Computed values

When AlTiB2O6 (space group R-3) is calculated with r2SCAN+U, the computed band gap is 2.03 eV. We ran r2SCAN+U on Cr5Ho13Sb6O42 (space group C2/m) (remark: 4f levels left out) and found that its computed band gap is 2.26 eV.